DFT results

Q: What does r2SCAN+rVV10 with HSE06 band edges give for I-42d CuGaSe2(110) on F-43m AlP(110)?
A: The valence-band edge of CuGaSe2 above that of AlP is 0.666 eV and the conduction-band edge of CuGaSe2 above that of AlP is -0.236 eV.

Q: What does r2SCAN+rVV10 with HSE06 band edges give for a film of Cmme Pb2OClF (111) on P-3m1 lanthanum oxide (0001)?
A: The valence-band edge of Pb2OClF above that of La2O3 is 0.173 eV and the conduction-band edge of Pb2OClF above that of La2O3 is -1.76 eV.

Task: estimate the r2SCAN+rVV10 with HSE06 band edges result for a film of P-4m2 AlGaAs2 (100) [zincblende (110)] on P3_121 selenium (10-10).
Answer: valence-band edge of AlGaAs2 above that of Se 0.456 eV and conduction-band edge of AlGaAs2 above that of Se 0.631 eV

Q: What does r2SCAN+rVV10 with HSE06 band edges give for a film of P2_1 ditellurium pentoxide (001) on P-3m1 lanthanum oxide (0001)?
A: The valence-band edge of Te2O5 above that of La2O3 is -1.13 eV and the conduction-band edge of Te2O5 above that of La2O3 is -3.07 eV.